Simulation summary

We ran a collision-limit estimate on r²SCAN-D4//PBE0-D3(BJ) on the gas-phase reaction [La(OtBu)3]2 → 2 La(OtBu)3 (remark: not checked against measurements) and found that its upper bound on log10(k∞/s⁻¹) at 200 °C is -4.3, its upper bound on log10(k∞/s⁻¹) at 300 °C is 0.0 and its upper bound on log10(k∞/s⁻¹) at 400 °C is 3.0.

We ran r²SCAN with semicore states on a Ga atom (bonded to 4 O at 1.82 to 1.88 Å) (the 3rd highest in coupling of 3 such) in low-density a-InGaZnO4 model with ρ = 4.75 g·cm⁻³ (quenched structure 2, no defects) (remark: such values missed their lab check; a learned potential made the glass) and found that its ⁷¹Ga quadrupolar coupling constant C_Q is -9.9 MHz.